DFT results

Ru in P63/mmc, cleavage through a sheet of Mg on Ru sites in the (0001) plane, 3.95 Mg per nm² or 1 per 4 primitive cells of the plane, neutral cell, cut between atomic planes 2.13 Å apart by DFT (r2SCAN) -> traction at a rigid opening displacement of 0.25 Å 28.0 GPa, traction at a rigid opening displacement of 0.45 Å 33.9 GPa, traction at a rigid opening displacement of 0.54 Å 34.4 GPa, traction at a rigid opening displacement of 0.65 Å 33.9 GPa, traction at a rigid opening displacement of 0.9 Å 30.0 GPa, traction at a rigid opening displacement of 1.4 Å 18.9 GPa
Co in P6_3/mmc, decohesion at a (0001) layer of scandium atoms substituting for cobalt, scandium sheet concentration 4.78/nm², equivalent to 1 in every 4 primitive planar cells, neutral supercell, split at an interlayer distance of 1.98 Å by DFT-PBEsol -> traction at a rigid opening displacement of 0.25 Å 24.6 GPa, traction at a rigid opening displacement of 0.45 Å 31.4 GPa, traction at a rigid opening displacement of 0.56 Å 32.1 GPa, traction at a rigid opening displacement of 0.65 Å 31.7 GPa, traction at a rigid opening displacement of 0.9 Å 27.9 GPa, traction at a rigid opening displacement of 1.4 Å 17.4 GPa
Si in Fd-3m, decohesion at a (111) layer of germanium atoms substituting for silicon, germanium sheet concentration 1.95/nm², equivalent to 1 in every 4 primitive planar cells, neutral supercell, split at an interlayer distance of 2.36 Å by DFT (r2SCAN) -> traction at a rigid opening displacement of 2.2 Å 2.60 GPa
Mo in Im-3m, decohesion at a (110) layer of sulfur atoms substituting for molybdenum, sulfur sheet concentration 3.56/nm², equivalent to 1 in every 4 primitive planar cells, neutral supercell, split at an interlayer distance of 2.23 Å by DFT (r2SCAN) -> traction at a rigid opening displacement of 0.25 Å 22.3 GPa, traction at a rigid opening displacement of 0.45 Å 29.3 GPa, traction at a rigid opening displacement of 0.6 Å 30.6 GPa, traction at a rigid opening displacement of 0.65 Å 30.5 GPa, traction at a rigid opening displacement of 0.9 Å 27.7 GPa, traction at a rigid opening displacement of 1.4 Å 18.4 GPa
Cu in Fm-3m, decohesion at a (111) layer of calcium atoms substituting for copper, calcium sheet concentration 4.52/nm², equivalent to 1 in every 4 primitive planar cells, neutral supercell, split at an interlayer distance of 2.06 Å by DFT (r2SCAN) -> traction at a rigid opening displacement of 0.25 Å 13.5 GPa, traction at a rigid opening displacement of 0.45 Å 16.7 GPa, traction at a rigid opening displacement of 0.53 Å 16.9 GPa, traction at a rigid opening displacement of 0.65 Å 16.5 GPa, traction at a rigid opening displacement of 0.9 Å 14.5 GPa, traction at a rigid opening displacement of 1.4 Å 9.11 GPa
VAl3 in I4/mmm, cleavage on the (001) plane, D022 structure, cut between atomic planes 2.06 Å apart, with Al outermost on one side and V and Al on the other by DFT (r2SCAN) (remark: r2SCAN probably overstates the clean faces' magnetism) -> traction at a rigid opening displacement of 1.05 Å 23.6 GPa, traction at a rigid opening displacement of 1.4 Å 17.2 GPa, traction at a rigid opening displacement of 1.9 Å 9.31 GPa, traction at a rigid opening displacement of 2.6 Å 3.34 GPa, traction at a rigid opening displacement of 3.6 Å 0.77 GPa